Calculated properties

We ran r2SCAN+rVV10 on a single Co adatom on two layers of pseudomorphic Ir on Ru(0001) (remark: the added element's arrangement is assumed) and found that its d_min(adatom–Ir) at the saddle point of the lowest-energy hopping path is 2.37 Å, its hTS of the easiest hop (zero at the clean surface's outermost atom) is 1.90 Å, its Bader charge at the transition state for the most favourable hop is 0.52 e and its magnitude of the Hirshfeld atomic spin population N↑ − N↓ of the adatom at the easiest hop's saddle point is 2.28 μB.
We ran binary-encounter-Bethe (BEB) theory on G0W0 levels//ωB97X-D3(BJ) on gaseous MnBr(CO)5 (name: bromopentacarbonylmanganese) (remark: not checked against measurements) and found that its rate coefficient for ionization by electron impact (Maxwell–Boltzmann distribution, k_BT_e = 2 eV) is 6.6e-16 m³/s, its rate coefficient for ionization by electron impact (Maxwell–Boltzmann distribution, k_BT_e = 3 eV) is 4.5e-15 m³/s, its rate coefficient for ionization by electron impact (Maxwell–Boltzmann distribution, k_BT_e = 5 eV) is 2.7e-14 m³/s and its rate coefficient for ionization by electron impact (Maxwell–Boltzmann distribution, k_BT_e = 10 eV) is 1.4e-13 m³/s.
When an O atom (neighbours Ga at 1.83 Å (which has 4 O), Ga at 1.90 Å (5 O), Zn at 2.02 Å (3 O); 3.66 Å from the defect) at an O vacancy holding one H (charge -1; as H on metal; the missing O was bonded to 1 In, 1 Ga and 1 Zn; nearest metals Ga at 1.8 Å, Zn at 2.1 Å, In at 2.6 Å, Zn at 3.0 Å and Ga at 3.2 Å) in amorphous phase of In-Ga-Zn-O with 1:2:1 cation stoichiometry is calculated with r2SCAN meta-GGA (remark: not checked against measurements; a learned potential made the glass; it may ionize in a larger cell; metals trap two of the electrons, and in HSE06 such forms are almost never as stable as charge +1; without the cell's charged background, about 0.2 eV higher per unit of positive charge; with the core hole its sign may differ), the ΔEB(O 1s, initial state) with respect to the pristine-film O average is -0.78 eV and the initial-state O 1s core-level shift (CLS) from the same atom's binding energy in the pristine structure is -0.76 eV.
We ran r2SCAN meta-GGA on an O atom (bonded to 2 In, 1 Ga and 1 Zn; to 1 In, 1 Ga and 1 Zn without the defect; 2.50 Å from the defect) at interstitial H (charge -1; as H on metal; nearest metals Ga at 1.8 Å, In at 1.9 Å, Zn at 3.0 Å, In at 3.4 Å and In at 3.4 Å) in amorphous In-Ga-Zn oxide (In:Ga:Zn = 3:1:1) (remark: such values missed their lab check; a learned potential made the glass; usually not the lowest form at this charge; the sign means little, as η is near 1) and found that its ¹⁷O quadrupole coupling constant (C_Q) is 2.73 MHz and its asymmetry parameter of the nuclear quadrupole interaction is 0.94.
We ran TASK on an As dangling bond (backed by two Ga) with added SH near the interface of Al2O3 on As-terminated GaAs(001) (0.7 Å inside the GaAs from interface 1, where its top As-terminated (001) surface meets Al2O3) (remark: one site in one model; one charge is only metastable; a lower structure may be missing; the passivant also bonds to other atoms; the same calculation in HSE06 missed its lab check) and found that its energy of the +2/+1 transition level relative to the valence-band edge of GaAs is -0.26 eV.
We ran HSE06-D3(BJ)//r2SCAN+rVV10 with a ωB97M-V cluster correction on the reaction O-Zr(C5H5)(NMe2)2* + H2 → O-ZrH(C5H5)(NMe2)* + HNMe2 (co-reactant's ligand exchange; following O-H* + ZrCp(NMe2)3 → O-Zr(C5H5)(NMe2)2* + HNMe2; the grafted Zr is bonded to one O of the surface) on α-cristobalite SiO2(101) with 4.9 single silanols per nm² (1.63 nm² cell) (remark: r2SCAN+rVV10 missed its lab check on barriers; includes a rearrangement after desorption) and found that its overall energy barrier including desorption (largest rise from any state to a subsequent one) is 1.13 eV.
We ran RPBE//r2SCAN+rVV10 on initially bare ZrN(100) after substitution of 2.4 N per nm², each by 3 F (0.84 nm² supercell) and found that its vacuum level relative to the Fermi level is 4.66 eV and its work function change relative to the unmodified surface is 2.53 eV.
We ran HSE06 hybrid DFT on V_Ga near the interface of SiO2 on the polar faces of Al0.25Ga0.75N (IF 1, metal-face (0001) Al0.25Ga0.75N against SiO2, depth 5.8 Å in Al0.25Ga0.75N, NN: 4 N) (remark: one site in one model) and found that its net spin polarization N↑ − N↓ in charge state -2 is 1 μB, its shortest N-N distance across the vacancy in charge state -2 is 3.49 Å and its maximum Hirshfeld spin moment on a single atom (N), charge state -2 is 0.76 μB.
We ran r2SCAN on r2SCAN+rVV10 geometries on a surface N atom (bonded to 2 H, and to C of the adsorbate; donating an H bond to O; 1.7 Å above the adsorbate-free surface's top heavy atom) beside reacted W(CO)6 (turned into C6H2NO6W (with NH2 from the slab, on Hf)) on aminated (001)-oriented monoclinic HfO2 with surface densities of 3.8 nm⁻² for bridging NH2 and 3.8 nm⁻² for bridging OH (θ = 0.95 nm⁻²) (remark: the surface is metastable, as it has a lower form; other products may be lower) and found that its Bader charge on N in the ground state is -1.42 e and its Bader charge on N in the core-hole state, including the charge of the hole is -1.34 e.
When oxygen at the nitrogen position adjacent to sulfur at the nitrogen position (O(N)–S(N)) in wurtzite gallium(III) nitride (μ_tot(q = +1) = 1 μB, μ_tot(q = 0) = 0 μB) is calculated with HISS + one-dimensional multiphonon theory with HSE06 coupling (remark: one charge is never the lowest (negative U); the pair isn't bound at some charges; one vibration describes it poorly; other routes probably dominate; near or past the s-wave limit, so it only shows fast capture; such values missed their lab check badly, and real capture can be far faster), the direct multiphonon electron capture cross-section at 300 K, charge state +1 is 3.5e-13 cm².
When the surface reaction C2H5* → C2H4* + H* on aluminum-terminated D023-ZrAl3(110) is calculated with r2SCAN+rVV10//rev-vdW-DF2 (remark: the same calculation in rev-vdW-DF2 missed its lab check), the transition-state energy relative to the adsorbed reactant is 1.26 eV.
We ran r2SCAN + harmonic transition-state theory on N(i) migration in vanadium disilicide (VSi2) in No. 180 (fastest diffusion direction, in the (001) plane, p(NH3) = p(H2) = 1 bar, assuming a dilute solution and no compound formation) (remark: not checked against measurements) and found that its log10 P (permeability in atoms/m/s, T = 100 °C) is -20.4, its log10 P (permeability in atoms/m/s, T = 400 °C) is -1.0 and its log10 P (permeability in atoms/m/s, T = 800 °C) is 8.3.
We ran r2SCAN meta-GGA on C on As's site next to O on As's site in zinc-blende AlAs in F-43m (charge 0, Cs symmetry, local vibrational mode: the 12th highest of 12 found about its light atoms, in a phonon gap) (remark: its lab check passed, but had no case like this; further local modes may be missing) and found that its harmonic wavenumber is 240 cm⁻¹ and its ¹⁸O-labelled mode wavenumber in the harmonic approximation (label replacing the ¹⁶O of the defect) is 238 cm⁻¹.
We ran r2SCAN ΔSCF on HSE06 geometries on an O atom (bonded to 2 Si at 1.72 to 1.73 Å and 1 In at 2.19 Å; 4.6 Å from the defect's centre; 0.3 Å into the amorphous SiO2 from the interface) at an O vacancy (charge +2; 2.9 Å into the amorphous SiO2 from the interface) in a stack of amorphous SiO2 on amorphous InGaZnO4 (model 2) (remark: atoms' shifts narrowly missed their lab check; one small model of the interface; includes a wider rearrangement of the stack; atoms move off their sites; not converged with the cell's size) and found that its O 1s binding energy shift with respect to the same atom without the defect is 3.15 eV.
When CH3NC(CH3)NC adsorbed on the Co(0001) surface is calculated with rev-vdW-DF2 (remark: this method missed its lab check), the ΔEf (vs. CH4(g), NH3(g), H2(g)) is 4.30 eV.
When boron nitride (BN) in No. 186 (B4 structure, tensile axis ∥ [2-1-10], uniaxial stress state) is calculated with r2SCAN meta-GGA, the ε_trans (⊥ load, ⊥ [0001]) at ε_axial = +1% is -0.1 %, the ε_trans (⊥ load, ⊥ [0001]) at ε_axial = +2.5% is -0.3 %, the ε_trans (⊥ load, ⊥ [0001]) at ε_axial = +5% is -0.6 %, the ε_trans (⊥ load, ⊥ [0001]) at ε_axial = +7.5% is -1.0 %, the ε_trans (⊥ load, ⊥ [0001]) at ε_axial = +10% is -1.3 % and the ε_trans (⊥ load, ⊥ [0001]) at ε_axial = +12.5% is -1.5 %.
We ran HSE06 hybrid DFT on an O atom (bonded to 3 Al at 1.76 to 1.99 Å; 2.4 Å from the defect's centre; 5.1 Å into the amorphous Al2O3 from the interface) at an O vacancy (charge 0; 6.7 Å into the amorphous Al2O3 from the interface) in a stack of Al2O3/Si(001) interface (remark: one small model of the interface; includes a wider rearrangement of the stack) and found that its q_IAO(O) in the ground state is -0.90 e.
We ran DLPNO-CCSD(T)/CBS//B3LYP-D4 plus ωB97M-V/SMD solvation with no outer waters on the reaction [Ge(H2O)4]²⁺ + HPO4²⁻ ⇌ [Ge(H2PO4)(OH)(H2O)] + 2 H2O in aqueous solution (ligand, in any protonation state: phosphate) (remark: the same calculation in ωB97M-V/SMD missed its lab check; the method's mean absolute error on like measurements is 9.5 log units) and found that its log K for binding at 25 °C is 33.0.
When the ligand transfer F* + SiCl4 → Cl* + SiFCl3, which hands Cl to a top Ga atom (originally bonded to 3 F and 2 O) on fluorinated β-Ga2O3(010), θ(F) = 11.6 nm⁻² (1.37 nm² supercell) is calculated with rev-vdW-DF2//r2SCAN+rVV10 (remark: not checked against measurements; the surface is metastable, as it has a lower form), the ΔE of the deepest bound state found vs. the separated reactants is -1.38 eV.
When RhCl(PF3) adsorbed on the Rh(100) surface is calculated with RPBE//rev-vdW-DF2 (remark: the same calculation in rev-vdW-DF2 missed its lab check), the ΔEf (vs. Rh(s), HCl(g), HF(g), PH3(g), H2(g)) is -2.40 eV.
When germanium at the aluminum position adjacent to oxygen at the nitrogen position (Ge(Al)–O(N)) in wurtzite aluminum nitride (charge +1, spin 1/2, about Cs symmetry, nucleus: O with 3 Al at 1.83 to 1.84 Å, part of the defect, 2.48 Å from the atom with the most spin) is calculated with HSE06 hybrid DFT (remark: this charge is never the stable one), the net p-electron spin within the atom's projector augmented-wave sphere is 0.111 electrons.
We ran harmonic transition-state theory on rev-vdW-DF2 on the Co(CO)_ads → Co_ads + CO_ads step on the Si-terminated CoSi2(111) surface (remark: this method missed its lab check on barriers; the barrier may be too low, as DFT didn't follow the whole path) and found that its log10 of the forward rate constant in s⁻¹ at 200 °C is -4.2, its log10 of the forward rate constant in s⁻¹ at 300 °C is -1.3, its log10 of the forward rate constant in s⁻¹ at 400 °C is 0.8 and its log10 of the reverse rate coefficient in s⁻¹ per surface site at 300 °C, for unit coverages of the reacting species is 3.4.
When acetic acid adsorbed on 4H-SiC(000-1), with one H on each top C atom (coverage 1.02 per nm², intact) is calculated with r2SCAN+rVV10, the net atoms-in-molecules (Bader) charge on the adsorbate is -0.01 e and the change in vacuum level on adsorption is -0.09 eV.
When vacancy-assisted iridium migration in ruthenium monosilicide (RuSi) in No. 221 (Si-substitutional, in a pair with V_Si, rich limits at Δμi = 0 or zero vacancy formation energy, whichever is reached first, without other compounds) is calculated with PBEsol on r2SCAN geometries (remark: the same calculation in r2SCAN missed its lab check; an upper bound; diffusion in real samples may be far faster), the activation energy for diffusion including vacancy formation in the ruthenium-rich limit is 1.72 eV and the activation energy for diffusion including vacancy formation in the silicon-rich limit is 2.64 eV.
We ran harmonic transition-state theory on rev-vdW-DF2 on the reaction [CH3][N]1[SiH]2[N]([CH3])[C]12[CH3]* → cyclo[C(CH3)N(CH3)SiHN(CH3)]* on Ni/Si-terminated NiSi(010) (axes b < a < c) (remark: this method missed its lab check on barriers; a pose with a barely broken bond is lower; it probably has a faster way to split; an earlier saddle may be higher; further bonds break past the saddle) and found that its log10 of the forward rate constant in s⁻¹ at 200 °C is 13.0, its log10 of the forward rate constant in s⁻¹ at 300 °C is 13.0 and its log10 of the forward rate constant in s⁻¹ at 400 °C is 12.9.
We ran HSE06 on r2SCAN geometries on an O atom (bonded to 2 Ga and 2 Zn; 2.12 Å from the defect) at interstitial H (charge +1; as a hydroxyl; nearest metals Zn at 2.4 Å, Ga at 2.4 Å, Ga at 2.5 Å, Zn at 2.6 Å and Ga at 2.7 Å) in amorphous gallium-zinc oxide (2:1 Ga:Zn) (remark: such values missed their lab check; a learned potential made the glass) and found that its ¹⁷O quadrupole coupling constant (C_Q) is -3.43 MHz.
We ran r2SCAN+rVV10 on the etch step (*P)2(*PCl)GaCl → the surface without it + GaCl(g) (GaCl leaving; once the site has reacted with 1 Cl2) on bare GaP(110) (1.25 nm² cell) (remark: it's only for a move to another site; the saddle may be that of another motion) and found that its length of the shortest of 3 scissile Ga-P bonds in the transition-state geometry is 2.98 Å, its Ga–P separation at the saddle point (longest of 3 bonds broken in the reaction) is 5.24 Å and its lower bound on ν‡, the imaginary frequency at the saddle point is 171 cm⁻¹.
When a single S adatom on Ag(100) is calculated with GGA-PBEsol (remark: the same calculation in r2SCAN+rVV10 missed its lab check on barriers), the minimum activation energy for surface diffusion by hopping is 0.850 eV.
We ran r2SCAN+rVV10 on polar Pca2₁ Hf0.25Zr0.75O2 containing Gd on 6.25% of cation sites together with compensating O-site vacancies on 1.56% of O sites (σ = 0, single SQS configuration, Zr23Hf7Gd2O63) and found that its average Born effective charge of Gd is 4.04 e, its average Born effective charge of Zr is 5.33 e, its average Born effective charge of Hf is 5.22 e and its average Born effective charge of O is -2.65 e.
When a surface Mo atom (bonded to 10 Mo, and to Cl and Si of the adsorbate; 0.1 Å above the adsorbate-free surface's top heavy atom; one of 3 alike) beside reacted SiMeCl3 (split into CH3Si (on Mo) and 3 × Cl (on Mo)) on bare Mo(110) (coverage 0.89 per nm²) is calculated with PBEsol ΔSCF on r2SCAN+rVV10 geometries (remark: its lab check passed, but had no case like this; other products may be lower), the BE(Mo 3d5/2) relative to the Fermi edge with single-line experimental calibration is 227.86 eV and the XPS chemical shift of Mo 3d5/2 from the substrate component is -0.04 eV.
We ran HSE06 hybrid DFT on interstitial F in amorphous Ga-Zn oxide (Ga:Zn = 1:1) (at a site where it rests at charge -1 as a fluoride ion, with F bonded to Zn at 2.07 Å, Zn at 2.11 Å, Zn at 2.27 Å, Fermi level at the conduction band minimum, against ½F2) (remark: a learned potential made the glass; not checked against measurements; one site in one model) and found that its defect formation energy, q = -1 is -3.54 eV.
When a substitutional gold atom (Au(C)) in diamond (carbon) (charge +2, spin 1/2, about C3v symmetry, nucleus: C with 3 C at 1.50 Å and 1 Au at 1.89 Å, with the most spin) is calculated with HSE06 hybrid DFT, the ¹³C hyperfine A-tensor eigenvalue closest to zero is 15.3 MHz, the ¹³C hyperfine principal value A2 (intermediate in magnitude) is 15.3 MHz, the ¹³C hyperfine tensor eigenvalue with the largest absolute value is 171 MHz and the core contribution to A_iso(¹³C) is -63.3 MHz.